Computed values

We ran PBEsol on cubic Cs₃Sb (+2.4% uniaxial strain along [110]) (remark: doubtful) and found that its mean electronic relative permittivity is 8.138 and its long-wavelength refractive index (mean over directions) is 2.853. Experimentally, unstrained Cs3Sb (phase not stated) has a refractive index of 3.81 (at 650 nm).
We ran HSEsol on cubic K₃Sb (at 0.5 GPa) and found that its calculated band gap is 1.61 eV. In the lab, K3Sb (cubic, Fm-3m) shows a band gap of 1.4 eV (p-type photocathode).
When a two-dimensional crystal of NbWMo₂S₅Se₃ (-1% biaxial strain in its plane) is calculated with GFN1-xTB (tight binding), the density of states within about 0.2 eV of the Fermi level is 0.587 states/eV per atom, the energy relative to the unstrained cell is 1.897 meV/atom and the mean in-plane stress, positive in tension is -0.975 N/m.
We ran PBE on Co4MgGe (P-6m2) (remark: doubtful) and found that its magnetic moment is 0.65 μB per atom.